Calculated properties

low-quartz SiO₂ (0001) surface capped with F at 9.7 atoms per nm², etch step (*O)SiF3 + HCl(g) → *OH + SiClF3(g) (HCl breaking the last Si-O back bond; once the site has reacted with 1 HF), 1.44 nm² slab model by transition-state theory on HSE06-D3(BJ)//r2SCAN+rVV10 with a CCSD(T) cluster correction (remark: r2SCAN+rVV10 missed its lab check on barriers; a higher saddle may lie on the way) => log₁₀ of the barrier-crossing rate (s⁻¹ per free site) from the gas phase at 25 °C and 1 Torr -27.4, log₁₀ of the barrier-crossing rate (s⁻¹ per free site) from the gas phase at 250 °C and 1 Torr -14.9, log₁₀ of the barrier-crossing rate (s⁻¹ per free site) from the gas phase at 600 °C and 1 Torr -8.2, decadic logarithm of the barrier-crossing rate constant in s⁻¹ from the adsorbed state at 25 °C -21.4, decadic logarithm of the barrier-crossing rate constant in s⁻¹ from the adsorbed state at 250 °C -7.9